Simulation summary

r2SCAN ΔSCF run on diamond cubic Si [Fd-3m], C on Si's site next to interstitial H, charge -1, atom: Si with 3 Si at 2.29 to 2.30 Å, 2.0 Å from the defect (remark: such values missed their lab check; one k-point can split like atoms by about 0.3 eV; the frozen core may make Si's shifts 10 to 20% too large) finished: ΔBE(Si 2p) vs. defect-free bulk = -1.44 eV, initial-state contribution to the Si 2p core-level shift relative to the perfect crystal = -1.06 eV, final-state term of the Si 2p CLS (referenced to the defect-free bulk) = -0.38 eV